With DFT-r2SCAN, we obtain for ScAu2 (I4/mmm, #139) an atomic volume of 18.3 Å^3/atom.
With DFT-PBEsol, we obtain for ScInN2 (P4/nmm, #129) an electron effective mass m* of 0.29 m₀.